{"compound": "Mg2ZnPb3Se3Te3", "space_group": "P31m", "method": "HSE06", "theoretical min. direct gap [eV]": 1.546}
{"compound": "BeInAlSeS3", "space_group": "P1", "method": "r2SCAN+rVV10", "theoretical band gap [eV]": 2.6}
{"compound": "Mg2Cd3S5", "space_group": "R-3m", "system": "(10-10) in-plane biaxial strain of -2%", "method": "PBEsol", "remark": "doubtful", "ε_s": 21}
{"compound": "Ti3AgN2", "space_group": "P63/mmc", "method": "PBEsol", "Voigt–Reuss–Hill shear modulus [GPa]": 78.68, "Young's modulus (Voigt–Reuss–Hill average) [GPa]": 206.3, "C11 [GPa]": 337.4, "C12 [GPa]": 97.37, "C13 [GPa]": 119.2, "C33 [GPa]": 290.9}
{"compound": "Ta2TiMo3", "space_group": "P4/mmm", "method": "PBEsol", "density of electronic states g(E) within roughly 0.2 eV on either side of the Fermi level [states/eV per atom]": 1.080, "Voigt–Reuss–Hill shear modulus [GPa]": 56.14, "Young's modulus (Voigt–Reuss–Hill average) [GPa]": 155.4, "C11 [GPa]": 340.2, "C12 [GPa]": 156.1, "C13 [GPa]": 172.3}
{"compound": "KAgCaSeS", "space_group": "P-1", "method": "PET-MAD-S 1.6 (machine-learned potential)", "volume per atom [Å3/atom]": 30}
{"compound": "PbMgSSe", "space_group": "P-4m2", "system": "in the CdMgSSe lattice", "method": "evGW0@r2SCAN", "theoretical band gap [eV]": 0.9}
{"compound": "LiYSn2", "space_group": "I4/mmm", "method": "PET-OMat-S (machine-learned potential)", "B_0 [GPa]": 50}
{"compound": "Ga2Al5P4Sb3", "space_group": "R3m", "system": "(11-20) in-plane biaxial strain of +4.5%", "method": "r2SCAN", "strain-induced change in total energy [meV/atom]": 43.05, "avg. in-plane stress (+ = tension) [GPa]": 6.002}
{"compound": "La2Ir", "space_group": "P-3m1", "method": "rev-vdW-DF2", "remark": "without LO-TO splitting", "highest-frequency Γ mode without LO–TO splitting [cm^-1]": 137}
{"compound": "VSi", "space_group": "P213", "method": "PBEsol", "remark": "without LO-TO splitting", "highest-frequency Γ mode without LO–TO splitting [cm^-1]": 474}
{"compound": "Mg2Zn3Se4Te", "space_group": "Imm2", "system": "at p = 6 GPa", "method": "PBEsol", "lowest zone-centre optic mode frequency (negative when imaginary) [cm^-1]": 25.38, "average high-frequency dielectric constant": 6.460, "directionally averaged long-wavelength refractive index": 2.542}
{"compound": "Mg2TaN3", "space_group": "Cmc21", "method": "GW (G₀W₀@r2SCAN)", "theoretical min. direct gap [eV]": 4.695}
{"compound": "NbW5Mo2", "space_group": "I4/mmm", "method": "r2SCAN+SOC", "theoretical band gap [eV]": 0.0}
{"compound": "TiAg3", "space_group": "I4/mmm", "method": "HSE06", "theoretical band gap [eV]": 0.0}
{"compound": "Nb3Mo2Co", "space_group": "P4/mmm", "method": "HSE06", "B_0 [GPa]": 223}